Computed values

PET-MAD-S 1.6 (machine-learned potential) run on (100) Te4V surface in P4/mcc, #124, 19.1 Å film (remark: doubtful: the cells may differ in a second way, such as a distortion that only some of them made, so their differences needn't come from the stated change) finished: surface energy = -0.03 J/m²
r²SCAN run on CsLiTeCl6 in P312, (11-20) surface, 6.6 Å film finished: mean distance to the nearest neighbour = 2.468 Å, distance between the film's outermost nuclei = 5.653 Å, shortest distance between two atoms = 2.177 Å
PET-OMat-S (machine-learned potential) run on ordered CdS0.5Se0.5 in Pmm2, #25, Hg_Cd center (site 5 of 6), 1 in 16 finished: substitution energy = 0.97 eV
HSE06 run on RuAl2 in Fddd, (010) surface, 10.0 Å film finished: work function = 4.79 eV
r²SCAN run on Ba2GaPt3 in Pmm2, #25, Ge_Ga center, 1 in 4 finished: substitution energy = 0.01 eV
SG4 run on ordered Al0.25In0.75O in Amm2, #38 finished: transverse speed of sound in a polycrystal = 2.050 km/s, elastic Debye temperature = 269.7 K
r²SCAN run on NbO4Ru in P-42_1m, #113, F_O center (next to 1 Nb and 2 Ru), 1 in 16 finished: lattice constant a = 4.817 Å, lattice constant c = 5.802 Å, mean distance from the doped site to its 3 nearest neighbours = 2.112 Å, change in volume per atom = 1.331 %
r²SCAN run on FePt4Ni3 in I4/mmm, (100) surface, 7.6 Å film finished: work function = 5.12 eV
PET-OMat-S (machine-learned potential) run on Au4In3Sb in Pmm2 (remark: doubtful: it relaxed to a cell whose proportions differ from the given one's by over 8%) finished: volume = 22.2 Å³ per atom
r2SCAN+SOC run on D024 Pt3Ti in P6_3/mmc, #194 finished: density of states within about 0.4 eV of the Fermi level = 0.498 states/eV per atom
r²SCAN run on (11-20) NaS2Tb surface in R-3m, #166, 4.0 Å film finished: largest spin moment on one atom = 5.945 μB
MACE-MPA-0 (machine-learned potential) run on RbK2Cu3As2 in R-3m, neutral K vacancy, 32-atom cell, from the pure elements finished: formation energy = 0.91 eV
PBEsol run on TiTa3Nb2C3 in P3m1, W substituting for Ta (site 1 of 3), 1 in 12 finished: density of states within about 0.4 eV of the Fermi level = 0.502 states/eV per atom
PBEsol run on KHO in P21/c, (010) surface, 3.9 Å film finished: surface energy = 0.23 J/m²
PBEsol run on H6SnSr in R-3, #148 finished: onset of strong absorption (10 per μm) = 2.666 eV, reflectance at 589 nm = 24.36 %, refractive index at 589 nm = 2.949, extinction coefficient at 589 nm = 0.026, refractive index at 193 nm = 1.877, extinction coefficient at 193 nm = 1.791
LDA run on BGaSb2 in R3m, #160 finished: density of states within about 0.4 eV of the Fermi level = 0.096 states/eV per atom